RPBE ΔSCF on r²SCAN+rVV10 geometries gives a surface Cu atom (bonded to 9 Cu, and to O of the adsorbate; 0.1 Å above the adsorbate-free surface's top heavy atom; one of 3 alike) beside reacted N2O (split into N2 (on Cu) and O (on Cu)) on bare Cu(111) (coverage 1.14 per nm²) (remark: other products may be lower) an EB(Cu 2p3/2) (EF = 0, calibrated to one experimental line) of 932.45 eV and a ΔBE(Cu 2p3/2) vs. the substrate peak of -0.36 eV.